Formula & Space group & System & Theory & Remark & Result \\
\hline
Mg$_{2}$HgZnSe$_{4}$ & I$\bar{4}$2m & - & r2SCAN+rVV10 & - & c$_{V}$(298 K) 0.297 J/g·K \\
ZnScGaO$_{4}$ & R3m & - & r2SCAN meta-GGA & - & average on-site force constant of Zn 174 N/m; average on-site force constant of Sc 223 N/m; average on-site force constant of Ga 327 N/m; average on-site force constant of O 215 N/m \\
HoAsO$_{4}$ (holmium arsenate) & I4$_{1}$/amd & T/K = 300 & r2SCAN meta-GGA & - & 50% thermal conductivity accumulation frequency at 100 nm grain size 82 cm⁻¹; 90% thermal conductivity accumulation frequency at 100 nm grain size 200 cm⁻¹ \\
AlSnO(BO3) & Pnma & - & r2SCAN meta-GGA & - & Al phonon band center 420 cm⁻¹; Sn phonon band center 137 cm⁻¹; B phonon band center 903 cm⁻¹; O phonon band center 527 cm⁻¹ \\
graphite (carbon) & P6$_{3}$/mmc & C 1s core-level photoemission & HSE06 hybrid DFT & The crystal has few states at the Fermi level, so the lifted electron may raise that level in the supercell, and the energy with it. In r2SCAN such crystals' lines lay up to 0.8 eV above those with the electron taken out & BE relative to E$_{F}$ 284.04 eV \\
rhombohedral LaOF & R-3m & at 600 K & r2SCAN meta-GGA & - & cubic anharmonicity of the forces at classical thermal amplitudes as a percentage of the harmonic term 22; percentage contribution of four-phonon processes to the scattering of heat-carrying phonons 8; Wigner coherence term as a percentage of total κ$_{L}$ 10 \\
Ba$_{2}$HBr$_{2}$F & P$\bar{4}$m2 & T/K = 300 & r2SCAN+rVV10 & - & median free path of the heat carriers 17 nm; v$_{median}$ of heat-carrying phonons 1.7 km/s; median lifetime of the phonons responsible for heat conduction 11 ps \\
Au2SnS3 & Cmc21 & holes & r2SCAN with spin–orbit coupling & - & thermoelectric power (TEP) at 600 K with doping of 1e+18 per cubic centimetre 582 μV/K; thermoelectric power (TEP) at 600 K with doping of 1e+19 per cubic centimetre 385 μV/K; thermoelectric power (TEP) at 600 K with doping of 1e+20 per cubic centimetre 198 μV/K; thermoelectric power (TEP) at 600 K with doping of 1e+21 per cubic centimetre 69 μV/K \\